{"formula": "a single S adatom on monolayer h-BN", "xc": "r²SCAN+rVV10", "distance to the nearest N atom (at its lowest site) [Å]": 1.89, "height above the clean surface's outermost atom (at its lowest site) [Å]": 2.13, "Bader charge (at its lowest site) [e]": -0.24, "magnitude of its Hirshfeld spin moment (at its lowest site) [μB]": 0.00}
{"formula": "single Zr atom adsorbed on TiN(111) with a monolayer of NH in the positions the next N layer would occupy", "xc": "r²SCAN+rVV10", "remark": "an idealized termination", "distance to the nearest N atom (at the easiest hop's saddle) [Å]": 1.92, "height above the clean surface's outermost atom (at the easiest hop's saddle) [Å]": 0.31, "Bader charge (at the easiest hop's saddle) [e]": 2.12, "magnitude of its Hirshfeld spin moment (at the easiest hop's saddle) [μB]": 0.00}